Calculated properties

Task: estimate the HSE06 ΔSCF on r2SCAN+rVV10 geometries result for an F atom (bonded to Si; one of 2 alike) of intact adsorbed SiF4 on clean α-Al2O3(0001) (coverage = 0.73/nm2) (remark: not checked against measurements; partly dissociated, with a bond stretched by over 18%; a bond of the surface opens).
Answer: ΔBE(F 1s) vs. F bonded to Si in SiF4(g) -2.37 eV

Q: What does r2SCAN ΔSCF give for a zirconium–fluorine defect pair (Zr(Si)–F(i)) in alpha-quartz SiO2 (space group P3221) (charge -1, atom: F with 1 Zr at 2.01 Å and 3 O at 2.49 to 2.56 Å, part of the defect) (remark: such values missed their lab check, which had only other elements)?
A: The F 1s core-level binding energy shift relative to substitutional F on the O site in charge state +1 is -7.75 eV, the F 1s initial-state CLS vs. F_O (q = +1) is -7.02 eV and the final-state screening term in ΔEB(F 1s) relative to F_O(q = +1) is -0.73 eV.

Q: What does PBEsol ΔSCF on r2SCAN+rVV10 geometries give for an F atom (in F5Mo; bonded to Mo, and to Hf of the surface; one of 2 alike) of reacted MoF6 (split into F5Mo (on Hf and O) and F (on Hf)) on clean monoclinic HfO2(-111) slab (coverage = 0.76/nm2) (remark: not checked against measurements; other products may be lower)?
A: The ΔBE(F 1s) vs. F bonded to Mo in MoF6(g) is -2.45 eV.